First-principles data

At the GGA-PBEsol level, orthorhombic Zr2PtSi2 in Immm, orthorhombic shows a volume of 16.6 A^3/atom. At the r²SCAN level, chalcopyrite ZnSnN2 in I-42d shows a cell length a of 4.751 Å, a lattice parameter c of 9.584 Å, a D_calc of 6.512 g/cm^3, a mean distance to the closest neighbouring atom of 2.059 Å, a shortest Zn–X distance (X in the first shell) of 2.055 Å and a maximum first-shell bond length around zinc of 2.055 Å. According to HSE, hexagonal ZrTa2SiC2 in P6_3mc, hexagonal (in the unit cell of ZrTa2AlC2) has a mean density of states in a window of roughly ±0.4 eV centred on EF of 0.309 states/eV per atom. According to PET-OMAD-S (machine-learned potential), tetragonal LiMgLaPd2 in I-4m2, tetragonal has a formation energy per atom of -0.59 eV/atom. According to r²SCAN, tetragonal LaCoGa3 in I4mm, tetragonal has a ρ0λ along c of 18.66 10⁻¹⁶ Ω m². According to TM, cubic TiNH in F-43m, cubic has a formation energy per atom of -0.90 eV/atom. At the HSE level, trigonal KYSe2 in P-3m1, trigonal shows a calculated smallest direct gap of 3.485 eV. According to SevenNet-0+D3(BJ) (machine-learned potential), monoclinic In2AlP2As in Cm, monoclinic has a softest optical mode frequency at q = 0 (negative if unstable) of 44.26 cm^-1. At the vdW-DF3-opt2 level, ScZrRuCu in P4mm shows a formation energy per atom of -0.45 eV/atom. At the GGA-PBEsol level, cubic YTiInGa in F-43m, cubic (remark: not the ground state) shows a softest optical mode frequency at q = 0 (negative if unstable) of 132.7 cm^-1. At the vdW-DF2 level, orthorhombic barium thioaluminate in Cccm, orthorhombic shows a volume of 27.7 A^3/atom. At the LAK level, hexagonal HfTaAlC in P-6m2, hexagonal shows a mean density of states in a window of roughly ±0.2 eV centred on EF of 0.315 states/eV per atom.